{"formula": "ZnCuNI", "sg": "R3m", "xc": "PET-OMat-S (machine-learned potential)", "E_f [eV per atom]": 0.4}
{"formula": "rutile HfO2", "sg": "P42/mnm", "xc": "vdW-DF-cx", "E_f [eV per atom]": -3.7, "experiment": "HfO2 (phase not stated): formation enthalpy = -1147.7 kJ/mol"}
{"formula": "Ge6C5", "sg": "C2/m", "xc": "vdW-DF-cx", "remark": "doubtful: it includes the strain energy of another functional's geometry", "E_f [eV per atom]": 1.1}
{"formula": "HfSiCSn", "sg": "P3m1", "xc": "DFT-LDA", "remark": "doubtful: it includes the strain energy of another functional's geometry", "E_f [eV per atom]": 0.4}
{"formula": "Ge3BiGaTe6", "sg": "R3m", "xc": "r2SCAN meta-GGA", "remark": "doubtful: it includes the strain energy of another functional's geometry", "E_f [eV per atom]": -0.1}
{"formula": "zinc-blende NbN", "xc": "PW91", "remark": "doubtful: it includes the strain energy of another functional's geometry", "E_f [eV per atom]": -0.8, "experiment": "NbN (phase not stated): formation enthalpy = -56.2 kcal/mol (298 K)"}
{"formula": "Ge2Sb2Te5", "sg": "P-1", "case": "P-1 order with 61% unlike pairs", "xc": "r²SCAN+rVV10", "remark": "doubtful: it includes the strain energy of another functional's geometry", "E_f [eV per atom]": 0.0, "experiment": "Ge2Sb2Te5 (layered tetradymite-like, P-3m1): formation enthalpy = -96.16 kJ/mol (298 K, silver-saturated, extrapolated from 455-505 K, EMF of galvanic cells)"}
{"formula": "Ca2Co10Bi3", "sg": "R3m", "xc": "DFT (PBE)", "E_f [eV per atom]": 0.2}
{"formula": "GaAsP2S6", "sg": "R3", "xc": "vdW-DF-cx", "E_f [eV per atom]": -0.4}
{"formula": "Al6CoIr3", "sg": "P3m1", "xc": "DFT (PBE)", "remark": "doubtful: it includes the strain energy of another functional's geometry", "E_f [eV per atom]": -0.7}
{"formula": "Sc6BN7", "sg": "C2/m", "xc": "r²SCAN+rVV10", "E_f [eV per atom]": -1.6}
{"formula": "TlAuBi2", "sg": "P4/mmm", "xc": "PET-OMAD-S (machine-learned potential)", "E_f [eV per atom]": 0.1}
{"formula": "D03 AlCu3", "xc": "DFT-LDA", "remark": "doubtful: it includes the strain energy of another functional's geometry", "E_f [eV per atom]": -0.2, "experiment": "AlCu3 (phase not stated): formation enthalpy = -16.8 kcal/mol (298 K)"}
{"formula": "SnHfCaSrO6", "sg": "F-43m", "xc": "DFT (PBEsol)", "E_f [eV per atom]": -2.9}
{"formula": "ZrAs", "sg": "F-43m", "xc": "PET-OMat-S (machine-learned potential)", "E_f [eV per atom]": -0.4}
{"formula": "Al2Ni2ZrHf", "sg": "P-62m", "xc": "PET-OMat-S (machine-learned potential)", "E_f [eV per atom]": -0.6}